Simulation summary

gaseous TiCpCl2⁻, triplet, anion of: dichloro(cyclopentadienyl)titanium by ωB97X-D3(BJ) => shortest Ti-C distance (center to ligand) 2.346 Å, longest Ti-C distance (center to ligand) 2.402 Å, Ti-Cl distance (center to ligand) 2.385 Å, Cl-Ti-Cl angle 110 degrees, smallest Cl-Ti-Cp angle 124 degrees, largest Cl-Ti-Cp angle 126 degrees
amorphous mixed oxide of indium, gallium and zinc in the atomic proportions 5:1:6, Zn atom (neighbours O at 1.99, 1.99, 2.07, 2.14 and 2.31 Å; H at 1.80 Å; nearest metal Zn at 2.50 Å; 1.8 Å from the defect) at interstitial H (charge 0; as H on metal; nearest metals Zn at 1.8 Å, Zn at 1.8 Å, Zn at 1.8 Å, In at 2.9 Å and Zn at 3.3 Å) by HSE06 on r2SCAN geometries (remark: a learned potential made the glass; the structure isn't a minimum in HSE06; the isotropic part lacks core polarization; this form is never the stable one in HSE06) => isotropic ⁶⁷Zn hyperfine coupling -43.0 MHz, principal ⁶⁷Zn hyperfine value (smallest in size) -34.8 MHz, principal ⁶⁷Zn hyperfine value (middle in size) -41.0 MHz, principal ⁶⁷Zn hyperfine value (largest in size) -53.0 MHz
Si(111), with one H on each top Si atom, etch step (*Si)SiI3 → *SiI + SiI2(g) (SiI2 leaving), 1.15 nm² cell by rev-vdW-DF2//r2SCAN+rVV10 (remark: r2SCAN+rVV10 missed its lab check on barriers) => activation barrier 1.26 eV, overall barrier (largest rise from any state to a later one, desorption included) 1.40 eV
w-AlN:Sc with Sc at 41.7% of cation sites, (0001) film, +1% biaxial strain, one Al<sub>28</sub>Sc<sub>20</sub>N<sub>48</sub> SQS, single-domain by r2SCAN+rVV10 => clamped-ion elastic constant C33 328 GPa